DFT results

AgSb2TeSe3 (R-3m) was studied in r2SCAN+rVV10, where its barycentre of the filled part of the Te 5s band referenced to the Fermi energy equals -11.13 eV, its electron occupation of the 5p subshell per tellurium atom equals 4.3, its barycentre of the filled part of the Te 5p band referenced to the Fermi energy equals -2.49 eV, its electron occupation of the 4p subshell per selenium atom equals 4.6 and its barycentre of the filled part of the Se 4p band referenced to the Fermi energy equals -2.82 eV.
Within DFT-r2SCAN, PrFeSi (P4/nmm) is found to have an absorptive part of the interband relative permittivity at 0.5 eV of 72, an absorptive part of the interband relative permittivity at 0.75 eV of 37, an absorptive part of the interband relative permittivity at 1 eV of 26, an absorptive part of the interband relative permittivity at 1.25 eV of 22, an absorptive part of the interband relative permittivity at 1.5 eV of 19 and an absorptive part of the interband relative permittivity at 2 eV of 14.
CmRuCu (Imma) was studied in DFT-r2SCAN, where its average Bader charge of Cm equals 1.13 e, its average QTAIM charge of Ru equals -0.79 e and its average QTAIM charge of Cu equals -0.35 e.
Within DFT-r2SCAN, Ag2HfSn (P4/mmm) is found to have a nearest-neighbour Ag–Ag distance of 2.92 Å and a nearest-neighbour Hf–Sn distance of 2.92 Å.
SrAg2Al (P63/mmc) was studied in DFT-r2SCAN, where its EFG tensor eigenvalue Vzz for Al equals 2.69 ×10²¹ V/m², its EFG asymmetry parameter η at the Al site equals 0.00, its Al quadrupolar coupling constant CQ (absolute value) equals 9.55 MHz and its highest nuclear quadrupole resonance frequency of aluminum equals 2.86 MHz.
Within DFT-r2SCAN, Mg8IrPt2 (C2/m) is found to have an E_form of -0.53 eV atom⁻¹.
Within DFT-r2SCAN, YNi4CuSn2 (R-3m) is found to have an absorptive part of the interband relative permittivity at 0.5 eV of 95, an absorptive part of the interband relative permittivity at 0.75 eV of 45, an absorptive part of the interband relative permittivity at 1 eV of 26, an absorptive part of the interband relative permittivity at 1.25 eV of 22, an absorptive part of the interband relative permittivity at 1.5 eV of 17 and an absorptive part of the interband relative permittivity at 2 eV of 15.
Ca2Mn2Zn15 (R-3m) was studied in DFT-r2SCAN, where its E_form equals -0.19 eV atom⁻¹.